Calculated properties

compound & case & theory & activation entropy ΔS‡ at 298 K and 1 bar for the singlet pathway from isolated reactants [J/(mol K)] & change in zero-point energy on going from the free reactants to the singlet transition state [kJ mol⁻¹] \\
\hline
the gas-phase protolysis RuOF4 + HI → RuOF3I + HF & - & ωB97X-D3(BJ) & -138.8 & 0.0 \\
the gas-phase protolysis TiF4 + CH3CH2OH → Ti(CH3CH2O)F3 + HF & - & ωB97X-D3(BJ) & -155.2 & -4.5 \\
the gas-phase protolysis Ru(Me-amd)2(CO)2 + (CH3)2NNH2 → Ru(CH3N(CH3)NH)(Me-amd)(CO)2 + HMe-amd & HMe-amd: N,N'-dimethylacetamidine, Me-amd: N,N'-dimethylacetamidinate & ωB97X-D3(BJ) & -220.9 & -1.9 \\
gas-phase reaction of Al(CH$_{3}$CH(CH$_{3}$)O)(CH$_{3}$O)(CH$_{3}$) with CH$_{3}$OH to form Al(CH$_{3}$CH(CH$_{3}$)O)(CH$_{3}$O)$_{2}$ and CH$_{4}$ & - & ωB97X-D3(BJ) & -169.7 & -4.9 \\